Q: What does rev-vdW-DF2 give for RhCl(PF3)2 on H/Rh(111) at an H precoverage of 5.1 atoms/nm² (1.57 nm² cell) (remark: it may split as it lands)?
A: The shortest Rh-Rh bond length at the adsorbate/surface interface is 2.53 Å, the minimum bond length from adsorbed-species chlorine to surface rhodium is 2.38 Å, the minimum bond length from adsorbed-species phosphorus to surface rhodium is 2.23 Å, the rhodium–chlorine bond length in the adsorbate is 2.40 Å, the max. Rh-P bond length (adsorbate) is 2.42 Å and the max. F-P bond length (adsorbate) is 1.65 Å.